First-principles data

r²SCAN + T-matrix and Boltzmann transport predicts that a C interstitial in bixbyite indium sesquioxide (charge state +4, free-carrier scattering neglected, defect concentration 1 × 10²⁰ cm⁻³) (remark: this method missed its lab check on dopants that give free carriers; the defect's scattering is probably a little low) has a lattice thermal conductivity at 300 K (free paths limited by boundaries to 20 nm) of 2.89 W/(m K), a lattice thermal conductivity at 300 K (free paths limited by boundaries to 100 nm) of 4.18 W/(m K) and a lattice thermal conductivity at 300 K (free paths limited by boundaries to 1000 nm) of 6.62 W/(m K).
r²SCAN + T-matrix and Boltzmann transport gives Mg on Sn's site in rutile SnO2 (space group P42/mnm) (charge -1, 1 unpaired electron, no free-carrier scattering, 1e20 defects/cm³, averaged over directions) (remark: this method missed its lab check on dopants that give free carriers; leaves out scattering by the defect's spin or reorientation; the change in the bonds probably reaches beyond the atoms calculated; sensitive to a small gap between the defect's levels) a lattice thermal conductivity at 300 K (with only the defect's mass change) of 40.5 W/(m K).